Calculated properties

PBEsol on rescaled r2SCAN geometries gives the boron interstitial (B<sub>i</sub>) in WC [P-6m2] (under 1 bar each of B2H6 and H2, if no compound forms) (remark: not checked against measurements; beyond the dilute limit, so only a formal value) a log10 of the solubility in B atoms per host atom (400 °C) of 0.1 and a log10 of the solubility in B atoms per host atom (800 °C) of 1.9.
r2SCAN meta-GGA predicts that interstitial B in TaN [P-62m] (B takes a site of N and pushes that atom out, under 1 bar each of B2H6 and H2, if no compound forms) (remark: not checked against measurements) has a log10 of the solubility in B atoms per host atom (100 °C) of -39.7, a log10 of the solubility in B atoms per host atom (400 °C) of -19.6 and a log10 of the solubility in B atoms per host atom (800 °C) of -10.1.